Simulation summary

WMn2Fe2B5 (space group I41/a) by r2SCAN -> theoretical density 8.59 g/cm^3, formation energy ΔEcp relative to the most competing phases 66 meV/atom, energy of cohesion 5.79 eV per atom, N(EF) 0.46 per eV per atom
Zr3Si2 (space group P4/mbm) by r2SCAN -> bulk modulus B 138 GPa
NaBeSb (space group P213) by r2SCAN -> enthalpy of formation -0.14 eV per atom
CeFe4B4 (space group P42/n) by PBE -> theoretical density 7.25 g/cm^3, formation energy ΔEcp relative to the most competing phases -79 meV/atom, energy of cohesion 5.95 eV per atom, N(EF) 0.08 per eV per atom
NaBeN (space group Pnma) by HSE06 -> calculated bandgap 2.85 eV
Pt2B (space group Pc), spin-paired calculation by r2SCAN -> average volume per atom 13.3 Å³/atom
FeNi (space group Pm-3m) by r2SCAN -> maximum local magnetic moment 3.11 μB, μ0M 1.93 T, Fermi-level spin polarization magnitude 78 %, ferromagnetic stabilization energy relative to the lowest competing magnetic order 43.7 meV per magnetic atom; vs measured: Fe0.5Ni0.5 (alloy, Fm-3m): ordered moment = 2.54 μB (single crystal, for Fe, 300 K, disordered, neutron scattering); FeNi (fcc, Fm-3m): saturation magnetisation = 1.6 T
LiAlC (space group F-43m) by r2SCAN -> average volume per atom 9.8 Å³/atom
ZnMnCl4 (space group P2/m) by r2SCAN+U+rVV10 -> enthalpy of formation -1.48 eV per atom
KNaMnO2 (space group Cccm) by r2SCAN -> theoretical density 3.25 g/cm^3, formation energy ΔEcp relative to the most competing phases 26 meV/atom, energy of cohesion 3.80 eV per atom
PaBeGe (space group I41md) by r2SCAN -> theoretical density 9.68 g/cm^3, formation energy ΔEcp relative to the most competing phases 48 meV/atom, energy of cohesion 5.11 eV per atom, N(EF) 1.14 per eV per atom
FeBe3 (space group P63/mmc), no spin by PBE -> theoretical density 4.14 g/cm^3, energy of cohesion 4.19 eV per atom, N(EF) 0.59 per eV per atom
SmRu2Ge2 (space group I4/mmm) by PBE (remark: 4f moments left out) -> total magnetic moment per atom 0.00 μB per atom
LiCu2NbSe4 (space group I-4) by r2SCAN+rVV10 -> calculated bandgap 0.67 eV
LaCo4B (space group P6/mmm), double counting: fixed, kelvin: 600 by PBEsol+DMFT at 600 K with a fixed double counting -> magnetic-ion contribution to the states at the poorer edge of the DMFT gap (0 if there is no gap or a wide band sets it) 0.0 %
NbTcO4 (space group Pc) by r2SCAN -> average volume per atom 11.3 Å³/atom